First-principles data

Co₂CuHf₃ [Cmmm, #65] by DFT-r2SCAN => average atomic basin volume of hafnium from Bader analysis 14.5 Å3, average atomic basin volume of cobalt from Bader analysis 18.1 Å3, average atomic basin volume of copper from Bader analysis 17.4 Å3
F₁₂MnNa₆ [P1̄, #2] by r²SCAN+U => average atomic basin volume of sodium from Bader analysis 8.3 Å3, average atomic basin volume of manganese from Bader analysis 6.2 Å3, average atomic basin volume of fluorine from Bader analysis 16.0 Å3
Eu5(BO3)3F [Pnma] by DFT-r2SCAN => average atomic basin volume of europium from Bader analysis 18.3 Å3, average atomic basin volume of boron from Bader analysis 1.7 Å3, average atomic basin volume of oxygen from Bader analysis 14.9 Å3, average atomic basin volume of fluorine from Bader analysis 14.8 Å3
AgAuPd [C2, #5] by DFT-r2SCAN => average atomic basin volume of palladium from Bader analysis 16.0 Å3, average atomic basin volume of silver from Bader analysis 15.2 Å3, average atomic basin volume of gold from Bader analysis 18.1 Å3
N₁₁Pr₃Si₆ [P4bm, #100] by DFT-r2SCAN => average atomic basin volume of praseodymium from Bader analysis 17.7 Å3, average atomic basin volume of silicon from Bader analysis 3.2 Å3, average atomic basin volume of nitrogen from Bader analysis 16.1 Å3
GaRhZr [P6̄2m, #189] by DFT-r2SCAN => average atomic basin volume of zirconium from Bader analysis 13.7 Å3, average atomic basin volume of rhodium from Bader analysis 21.0 Å3, average atomic basin volume of gallium from Bader analysis 15.9 Å3
KNi₂S₂ [I4/mmm, #139] by DFT-r2SCAN => average atomic basin volume of potassium from Bader analysis 19.4 Å3, average atomic basin volume of nickel from Bader analysis 11.7 Å3, average atomic basin volume of sulfur from Bader analysis 23.8 Å3
parkerite-type Bi₂Rh₃S₂ by DFT-r2SCAN => average atomic basin volume of rhodium from Bader analysis 16.9 Å3, average atomic basin volume of bismuth from Bader analysis 24.0 Å3, average atomic basin volume of sulfur from Bader analysis 20.9 Å3